DFT results

1. Sc₄Al₃Ru in Im3̄m: optB86b-vdW density of states within about 0.2 eV of the Fermi energy 0.608 states/eV per atom, G_VRH 56.56 GPa, Young's modulus (Voigt–Reuss–Hill average) 142.2 GPa, C11 131.8 GPa, C12 80.45 GPa, C44 95.25 GPa